* CdZnS2 (Cm), +3.6% shear strain between [100] and [010]: PBE0@PBE theoretical minimum vertical band gap 3.244 eV
* AZTS (Pmn2₁): DFT (PBEsol) theoretical minimum vertical band gap 0.253 eV